Mg3Bi2, (0001) film, about 14 Å thick, with As for the outermost Bi by HSE12s → computed direct band gap 0.678 eV
NaIrS₂ (space group P3̄m1, trigonal) by SCAN → computed direct band gap 1.649 eV
YScN₂(010) surface (space group C2/m, monoclinic), slab thickness = 14.9 Å by HSE03 → computed direct band gap 1.074 eV
Mg₂HgZnS₄ (space group I4̄2m, tetragonal) by HISS+SOC → computed direct band gap 3.244 eV, hole conductivity effective mass (directional harmonic mean) 0.531 mₑ
Y2Cu2GeSn (space group P3m1), (11-20) surface, 4.4 Å film by r2SCAN+SOC (remark: doubtful: the gap is so narrow that the bands may be crossed or inverted) → computed direct band gap 0.152 eV
CsPdBr₃(110) surface (space group C2/c, monoclinic), slab thickness = 6.3 Å by HSE → computed direct band gap 2.442 eV
vacancy-ordered double perovskite potassium hexachlorotitanate(111) surface, slab thickness = 16.9 Å by HSE → computed direct band gap 3.602 eV
Ga₂Al₅N₇(100) surface (space group C2/m, monoclinic), slab thickness = 9.1 Å by HSE12s (remark: doubtful: the cells may differ in a second way, such as a distortion that only some of them made, so their differences needn't come from the stated change) → computed direct band gap 3.462 eV
Pb₄SnSeTe₄(110) surface (space group I4mm, tetragonal), slab thickness = 12.7 Å by r²SCAN → computed direct band gap 0.952 eV
GaBP2 (space group P3m1) by DFT-LDA (remark: doubtful: the gap is so narrow that the bands may be crossed or inverted) → computed direct band gap 0.461 eV
Y2OS2 (space group P21/c), (001) surface, 10.1 Å film by HSE03 → computed direct band gap 3.482 eV
SrNiO3 (space group P63mc), (10-10) surface, 18.5 Å film by HSE → computed direct band gap 3.333 eV